Q: What does r²SCAN on r²SCAN+rVV10 geometries give for an isolated slab with 6 metal-atom layers built from bulk P21/c Hf0.5Zr0.5O2 in the (111) orientation (Hf and Zr in alternate planes, bare, doped with 1 Ti for Hf per 49 Å² cell, dopants in the second cation layer) (remark: the same calculation in r2SCAN+rVV10 missed its lab check)?
A: The segregation energy from the film's middle (negative if favorable) is -0.165 eV per Ti.

Q: What does r²SCAN on r²SCAN+rVV10 geometries give for a free-standing (111) film of 6 cation layers cut from polar orthorhombic (Pca21) HfO2 (polar axis c, with 1 × (OH⁻ added on the positive face and H⁺ added on the negative face), doped with 1 Ti for Hf per 45 Å² cell, dopants in the outermost cation layer at the polarization's positive face) (remark: the same calculation in r2SCAN+rVV10 missed its lab check)?
A: The segregation energy from the film's middle (negative if favorable) is -0.382 eV per Ti.